LC-ωPBE-D3(BJ)/SMD//B3LYP-D4 gives the aqueous-phase hydrolysis of the Si-N linkage by water in the Si(CH2SiH3)(OH)2-NHSiH3 cluster representing SiCN (3 further explicit waters, in pure water, direct path with no adduct) (remark: this method missed its lab check) a G_rel of the reactant complex (RC) at 25 °C, with the infinitely separated reactants set to zero of 15.3 kJ/mol, a free energy of activation for Si–O bond formation with Si–N bond cleavage and 3 hydrogen transfers at 25 °C, measured from the isolated reactants of 95.5 kJ/mol and a Gibbs energy ΔG of the post-reactive complex relative to the reactants at infinite separation (25 °C) of -16.9 kJ/mol.